DFT results

formula  space group  functional  calculated density [g/cm3]  ⟨dNN⟩ [Å]  cell parameter a [Å]  b lattice parameter [Å]  c-axis length [Å]  average distance from Cs to its 9 nearest neighbors [Å]
Cs3RbGe2Cl6Br2  Amm2  DFT-HSE06  3.347  2.928  7.507  7.507  17.64  3.711